At the DFT-r2SCAN level, calcite-type ScBO$_{3}$ shows a volumetric mass density of 3.44 g/cm³, an energy relative to competing phases of -24 meV atom⁻¹ and a cohesion energy of 7.00 eV per atom. In the lab, it shows a density of 3.47 g/cm³ (calcite, X-ray).
According to r2SCAN+rVV10, monoclinic SiP$_{2}$O$_{7}$ in P2$_{1}$/c has a volumetric mass density of 3.59 g/cm³, an energy relative to competing phases of 48 meV atom⁻¹ and a cohesion energy of 5.69 eV per atom. In the lab, SiP2O7 (P21/c) shows a density of 3.046 g/cm³ (AIII, monoclinic, single crystal, X-ray density, X-ray diffraction).